DFT results

harmonic transition-state theory on r2SCAN+rVV10//rev-vdW-DF2 predicts that the reaction HCl* → Cl* + H* on Al-terminated θ-CuAl2(001) precovered with 5.5 Cl per nm² (1.46 nm² surface supercell) (remark: the same calculation in rev-vdW-DF2 missed its lab check on clean surfaces' barriers; any barrier to entering the layer is left out) has a log₁₀ of the reaction probability per gas-surface collision at 300 °C, without blocking by the layer of -4.1.

harmonic transition-state theory on RPBE//rev-vdW-DF2 predicts that the reaction Ru(EtCp)(dmpd)* → Ru(CH3C(CH)CHC(CH2)CH3)(EtCp)* + H* on Ru(0001) precovered with 5.0 O per nm² (1.59 nm² cell, dmpd: 2,4-dimethylpentadienyl) (remark: any barrier to entering the layer is left out; may be too fast, as any rise to the separated fragments isn't counted) has a log₁₀ of the reaction probability per gas-surface collision at 300 °C, without blocking by the layer of -19.1.

harmonic transition-state theory on r2SCAN+rVV10//rev-vdW-DF2 predicts that the dissociation of MoCl5* into MoCl4* and Cl* on the Si-terminated (112) surface of tetragonal MoSi2 precovered with 16.9 Si/nm² (1.24 nm² surface supercell) (remark: the same calculation in rev-vdW-DF2 missed its lab check on clean surfaces' barriers; the layer has a lower arrangement that the search missed; the surface itself rearranges; counts from the reactant's rearranged layer; the top may be too high, as its layer is in a higher form than the reactant's; may be too fast, as any rise to the separated fragments isn't counted) has a log10 of the reactive sticking probability at 300 °C of 0.0.

harmonic transition-state theory on r2SCAN+rVV10//rev-vdW-DF2 gives the reaction Mo(CH2CHCH2)Cp(CO)2* → Mo(CH2CHCH2)Cp(CO)* + CO* on Mo(110) precovered with 4.6 H per nm² (1.75 nm² surface supercell) (remark: the same calculation in rev-vdW-DF2 missed its lab check on clean surfaces' barriers; may be too fast, as any rise to the separated fragments isn't counted) a log₁₀ of the reaction probability per gas-surface collision at 300 °C, without blocking by the layer of 0.0.

harmonic transition-state theory on r2SCAN+rVV10//rev-vdW-DF2 gives the dissociation of adsorbed Rh(CH2CHCH2)3 into adsorbed Rh(CH2CHCH2)2(CH2CHCH) and H on NH-precovered Rh(111) (5.7 NH per nm²) (1.57 nm² surface supercell) (remark: the same calculation in rev-vdW-DF2 missed its lab check on clean surfaces' barriers; the barrier may be too low, as DFT didn't follow the whole path; any barrier to entering the layer is left out; DFT didn't follow the whole path; the slab's lower magnetic state isn't used; may be too fast, as any rise to the separated fragments isn't counted) a log₁₀ of the reaction probability per gas-surface collision at 300 °C, without blocking by the layer of -2.3.

harmonic transition-state theory on rev-vdW-DF2 gives the reaction AlCpI2* → AlI2* + (Cp)* on Al/Co-terminated CoAl(110) (remark: this method missed its lab check on barriers; the barrier may be far too high, as the path may not begin at the reactant's lowest pose; only an estimate, as no saddle converged) a log10 of the reactive sticking probability at 300 °C of 0.0.

harmonic transition-state theory on rev-vdW-DF2 predicts that the reaction Ir(MeCp)(chd)* → Ir(cyclo[CH2CHCHCHCHCH])(MeCp)* + H* on Ir(111) precovered with 5.0 O per nm² (1.61 nm² cell, chd: 1,3-cyclohexadiene) (remark: this method missed its lab check on clean surfaces' barriers; any barrier to entering the layer is left out; may be too fast, as any rise to the separated fragments isn't counted) has a log₁₀ of the reaction probability per gas-surface collision at 300 °C, without blocking by the layer of 0.0.

harmonic transition-state theory on r2SCAN+rVV10//rev-vdW-DF2 gives the reaction Ni(iPr-amd)2* → Ni(CH3CH(CH3)NC(CH3)NC(CH3)CH3)(iPr-amd)* + H* on Al/Ni-terminated NiAl(110) precovered with 21.9 Ni per nm² (1.64 nm² cell, iPr-amd: N,N'-diisopropylacetamidinate) (remark: the same calculation in rev-vdW-DF2 missed its lab check on clean surfaces' barriers; the barrier may be far too high, as the path may not begin at the reactant's lowest pose; the surface itself rearranges; may include the slab's own magnetism; may be too fast, as any rise to the separated fragments isn't counted) a log10 of the reactive sticking probability at 300 °C of 0.0.